DFT results

HSE predicts that the fluorine-lutetium pair (F_O–Lu_Hf) in monoclinic hafnium dioxide (No. 14) (charge -1, spin 1/2, on the O site with 3 Hf at a mean 2.08 Å, about C1 symmetry, nucleus: Hf with 7 O at 2.04 to 2.26 Å, 5.65 Å from the atom with the most spin) has a net spin on the atom (in its Voronoi cell) of 0.010 electrons, a net s spin on the atom (in its PAW sphere) of 0.001 electrons and a net d spin on the atom (in its PAW sphere) of 0.010 electrons.